## Al₉Ca₂Fe₃ (C2/c, #15)
r²SCAN results
resistivity times mean free path along worst axis: 47.6 ×10⁻¹⁶ Ω m²
spin polarisation of current: 35 %

## PtRh₅Zr₂ (Pbam, #55)
r²SCAN results
resistivity times mean free path along worst axis: 10.5 ×10⁻¹⁶ Ω m²

## Rh₃Si₂Y₃ (Pnma, #62)
r²SCAN results
resistivity times mean free path along worst axis: 53.3 ×10⁻¹⁶ Ω m²

## Ge₂NiTi (P4/nmm, #129)
r²SCAN results
resistivity times mean free path along worst axis: 18.0 ×10⁻¹⁶ Ω m²
spin polarisation of current: 15 %

## AmScSe₃ (Cmcm, #63)
r²SCAN results
resistivity times mean free path along worst axis: 78.6 ×10⁻¹⁶ Ω m²
spin polarisation of current: 85 %

## Cu₆Sc₅Ti (Immm, #71)
r²SCAN results
resistivity times mean free path along worst axis: 19.6 ×10⁻¹⁶ Ω m²

## Ca₃PdPt₂ (Cmmm, #65)
r²SCAN results
resistivity times mean free path along worst axis: 27.3 ×10⁻¹⁶ Ω m²

## Mg₆Sr₂Zn (C2/m, #12)
r²SCAN results
resistivity times mean free path along worst axis: 20.4 ×10⁻¹⁶ Ω m²